r²SCAN+rVV10 run on (10-10) surface of LaCl3, top La atom (originally bonded to 8 Cl) carrying 1 OiPr (the surface has 1 Cl fewer), 1.96 nm² cell finished: Bader charge of the La atom = 2.15 e, overall QTAIM (Bader) charge of the ligands = -0.65 e, outward displacement Δz of the lanthanum atom = -0.03 Å, shortest bond distance from the La atom to the surface = 2.90 Å, no. of La-surface bonds left = 7